First-principles data

HISS predicts that intact Hf–O bond near the amorphous HfO2/amorphous InGaZn4O7 interface (1.7 Å into the amorphous HfO2 from interface 2, total charge 0, reaction: Hf-O + H2 → Hf-H + H-O) (remark: one path at one site in one model; not checked against measurements) has an initial-state energy relative to the isolated neutral site and gas-phase H2 of 2.03 eV, an apparent reaction barrier measured from the isolated neutral site and gaseous H2 of 2.44 eV and a relative energy of the final state (zero: separated neutral site and H2 gas molecule) of 1.74 eV.

HSE06 predicts that a regular Al-O bond near the interface of amorphous Al2O3 on bixbyite In2O3(001) (2.8 Å into the amorphous Al2O3 from interface 1, total charge 0, reaction: Al-O + H2 → Al-H + H-O) (remark: one path at one site in one model; the bonds that change differ from those named; not checked against measurements) has an initial-state energy relative to the isolated neutral site and gas-phase H2 of 1.15 eV, an apparent reaction barrier measured from the isolated neutral site and gaseous H2 of 2.02 eV and a relative energy of the final state (zero: separated neutral site and H2 gas molecule) of 1.31 eV.

HSE06 predicts that V_O near the a-HfO2/a-InGaZnO4 interface (6.7 Å into the amorphous InGaZnO4 from interface 2, total charge 0, reaction: the O vacancy + H2 → 2 H on its cations) (remark: one path at one site in one model; may include a change elsewhere in the stack; the reactants have a lower arrangement; not checked against measurements) has an initial-state energy relative to the isolated neutral site and gas-phase H2 of 0.79 eV.

HISS gives V_O near the a-HfO2/a-SiO2 interface (2.0 Å into the amorphous HfO2 from interface 1, total charge 0, reaction: among the atoms of the O vacancy + H2, a step that breaks Hf-H, Hf-O, Hf-H, Hf-O, Hf-O and Hf-H and forms Hf-O, Hf-H, Hf-O, Hf-O, Hf-O, Hf-O, Hf-H, Hf-H and O-Si) (remark: one path at one site in one model; may include a change elsewhere in the stack; the start differs between HSE06 and r2SCAN; not checked against measurements) an initial-state energy relative to the isolated neutral site and gas-phase H2 of -0.65 eV.

RPBE gives an S vacancy near the interface of an amorphous Al2O3 layer on a MoS2 monolayer (1.5 Å into the monolayer MoS2 from interface 1, total charge 0, reaction: the S vacancy + H2 → 2 H on its cations) (remark: one path at one site in one model; not checked against measurements) an initial-state energy relative to the isolated neutral site and gas-phase H2 of 0.39 eV, an apparent reaction barrier measured from the isolated neutral site and gaseous H2 of 1.08 eV and a relative energy of the final state (zero: separated neutral site and H2 gas molecule) of 0.20 eV.

r²SCAN predicts that V_O near the a-Al2O3/a-InGa3Zn2O8 interface (6.7 Å into the amorphous InGa3Zn2O8 from interface 2, total charge 0, reaction: the O vacancy + H2 → 2 H on its cations) (remark: one path at one site in one model; not checked against measurements) has an initial-state energy relative to the isolated neutral site and gas-phase H2 of 0.52 eV, an apparent reaction barrier measured from the isolated neutral site and gaseous H2 of 1.66 eV and a relative energy of the final state (zero: separated neutral site and H2 gas molecule) of 0.82 eV.

HISS predicts that near-interface O vacancy in Al2O3/GaN(0001) (1.1 Å into the amorphous Al2O3 from interface 1, the Ga face, (0001), of GaN against Al2O3, total charge 0, reaction: the O vacancy + H2 → 2 H on its cations) (remark: one path at one site in one model; not checked against measurements) has an initial-state energy relative to the isolated neutral site and gas-phase H2 of 0.79 eV, an apparent reaction barrier measured from the isolated neutral site and gaseous H2 of 1.22 eV and a relative energy of the final state (zero: separated neutral site and H2 gas molecule) of -0.99 eV.

r²SCAN+rVV10 predicts that V_O near the a-Al2O3/a-In3GaZn2O8 interface (1.7 Å into the amorphous In3GaZn2O8 from interface 2, total charge 0, reaction: the O vacancy + H2 → 2 H on its cations) (remark: one path at one site in one model; an end point may not be fully relaxed; not checked against measurements) has an initial-state energy relative to the isolated neutral site and gas-phase H2 of 0.38 eV, an apparent reaction barrier measured from the isolated neutral site and gaseous H2 of 1.52 eV and a relative energy of the final state (zero: separated neutral site and H2 gas molecule) of 0.39 eV.

r²SCAN predicts that V_O near the a-HfO2/a-In3GaZn2O8 interface (2.8 Å into the amorphous In3GaZn2O8 from interface 2, total charge 0, reaction: the O vacancy + H2 → 2 H on its cations) (remark: one path at one site in one model; not checked against measurements) has an initial-state energy relative to the isolated neutral site and gas-phase H2 of 0.67 eV, an apparent reaction barrier measured from the isolated neutral site and gaseous H2 of 1.31 eV and a relative energy of the final state (zero: separated neutral site and H2 gas molecule) of 0.14 eV.

r²SCAN+rVV10 gives V_O near the a-Al2O3/a-InGaZnO4 interface (2.4 Å into the amorphous InGaZnO4 from interface 1, total charge 0, reaction: the O vacancy + H2 → 2 H on its cations) (remark: one path at one site in one model; the H2 is bound to the site; may include a change elsewhere in the stack; the start is hardly a minimum; the reactants have a lower arrangement; not checked against measurements) an initial-state energy relative to the isolated neutral site and gas-phase H2 of 0.93 eV.

r²SCAN+rVV10 predicts that V_O near the a-Al2O3/a-InGaZn4O7 interface (0.2 Å into the amorphous InGaZn4O7 from interface 2, total charge 0, reaction: the O vacancy + H2 → 2 H on its cations) (remark: one path at one site in one model; not checked against measurements) has an initial-state energy relative to the isolated neutral site and gas-phase H2 of 0.19 eV, an apparent reaction barrier measured from the isolated neutral site and gaseous H2 of 1.04 eV and a relative energy of the final state (zero: separated neutral site and H2 gas molecule) of -0.01 eV.

HISS gives V_O near the a-SiO2/a-InGaZnO4 interface (6.4 Å into the amorphous InGaZnO4 from interface 1, total charge 0, reaction: the O vacancy + H2 → 2 H on its cations) (remark: one path at one site in one model; the reactants have a lower arrangement; not checked against measurements) an initial-state energy relative to the isolated neutral site and gas-phase H2 of 1.35 eV.

r²SCAN+rVV10 predicts that an O vacancy near the (11-20)-oriented 4H-SiC/SiO2 interface (0.0 Å into the amorphous SiO2 from interface 1, total charge 0, reaction: Si-Si + H2 → Si-H + H-Si) (remark: one path at one site in one model; may include a change elsewhere in the stack; the reactants have a lower arrangement; not checked against measurements) has an initial-state energy relative to the isolated neutral site and gas-phase H2 of 0.29 eV.

RPBE predicts that an O vacancy near the interface of Al2O3 on cation-terminated In0.5Ga0.5As(001) (0.1 Å into the In0.5Ga0.5As from interface 1, the upper cation-terminated (001) face of In0.5Ga0.5As against Al2O3, total charge 0, reaction: the O vacancy + H2 → 2 H on its cations) (remark: one path at one site in one model; an end point may not be fully relaxed; not checked against measurements) has an initial-state energy relative to the isolated neutral site and gas-phase H2 of 0.29 eV and an apparent reaction barrier measured from the isolated neutral site and gaseous H2 of 2.32 eV.

RPBE gives a regular Si-Si bond near the nitrided SiO2/Si(001) interface (1.2 Å into the Si from interface 1, total charge 0, reaction: Si-Si + H2 → Si-H + H-Si) (remark: one path at one site in one model; not checked against measurements) an initial-state energy relative to the isolated neutral site and gas-phase H2 of 0.31 eV, an apparent reaction barrier measured from the isolated neutral site and gaseous H2 of 2.46 eV and a relative energy of the final state (zero: separated neutral site and H2 gas molecule) of 1.42 eV.

RPBE gives near-interfacial oxygen vacancy in the GeO2/Ge(001) system (0.6 Å into the amorphous GeO2 from interface 1, total charge 0, reaction: Ge-Ge + H2 → Ge-H + H-Ge) (remark: one path at one site in one model; the bonds that change differ from those named; may include a change elsewhere in the stack; not checked against measurements) an initial-state energy relative to the isolated neutral site and gas-phase H2 of 0.48 eV, an apparent reaction barrier measured from the isolated neutral site and gaseous H2 of 1.26 eV and a relative energy of the final state (zero: separated neutral site and H2 gas molecule) of 0.01 eV.